formula	symmetry	system	theory	remark	result
tetragonal B₂Mg₂NiRh₅	#127	neutral antisite Mg on the Ni sublattice, 40-atom cell, from the pure elements	PET-OMat-S (machine-learned potential)	-	defect formation energy -1.1 eV
SrMgAu2Zn2	P-3m1	-	PET-OMAD-S (machine-learned potential)	-	bulk modulus 63 GPa
triclinic Co₃FeIn₄Ti₈	#1	-	vdW-DF-C09	-	calculated band gap 0.0 eV
tetragonal ScTeZr	#129	-	HISS	-	density of states within about 0.2 eV of the Fermi level 0.505 states/eV per atom
HfZrV4	F-43m	neutral V-on-Zr antisite, 24-atom cell	r2SCAN+rVV10	-	density of states within about 0.4 eV of the Fermi level 1.894 states/eV per atom
monoclinic I₆LuSb	#5	atomically thin sheet, 1 layer	MACE-MPA-0+D3(BJ) (machine-learned potential)	-	energy of formation -1.1 eV per atom
tetragonal Ag₂MgS₄Ti(100) surface	#82	5.6 Å film	DFT-r2SCAN	-	calculated smallest direct gap 2.133 eV
BaIrO5	P-1	Ni substituting for Ir, 1 in 4	DFT-r2SCAN	-	lattice constant a 4.831 Å; lattice constant b 5.924 Å; lattice constant c 6.894 Å; mean distance from the doped site to its 6 nearest neighbours 1.829 Å; change in volume per atom -0.987 %
rhombohedral CsO₂Tl(112̄0) surface	#166	5.3 Å film	WC	-	electron affinity 2.7 eV
monoclinic O₈Sr₂Zr₃(110) surface	#12	16.9 Å film	DFT-PBEsol	-	calculated band gap 3.7 eV
As₂Mg₂Y	-	slab cut parallel to the (112̄0) plane, about 11 Å thick (on the ordered crystal's own axes), with Al for the outermost Mg	HISS+SOC	-	work function 4.0 eV
triclinic Pt₇Sc₃Si₄	#2	neutral antisite Sc on the Pt sublattice (next to 2 Si), 28-atom cell, from the pure elements	DFT-HSE06	doubtful: it includes the strain energy of another functional's geometry	defect formation energy 1.0 eV
rhombohedral B₂FeInO₆	#148	-	TM	not the ground state	largest spin moment on one atom 1.037 μB
trigonal AtCoO₆Pb	#149	neutral missing O atom, 27-atom cell	DFT-HSE06	-	calculated gap between filled and empty levels 1.038 eV
tiemannite (HgSe)	-	Sc replacing Hg, 1 in 16	DFT-r2SCAN	-	calculated gap between filled and empty levels 0.000 eV
tetragonal GeSY	#129	-	vdW-DF-cx	-	density of states within about 0.2 eV of the Fermi level 0.347 states/eV per atom